Simulation summary

melt-quenched amorphous InGaZnO$_4$ (quench rate 270 K/ps), O atom (bonded to 2 In, 1 Ga and 1 Zn at 1.90 to 2.23 Å), defect-free, quenched sample 1 | DFT (r2SCAN) (remark: such values missed their lab check; a learned potential made the glass) | ¹⁷O quadrupole coupling constant (C_Q) 2.23 MHz | EFG asymmetry parameter η 0.76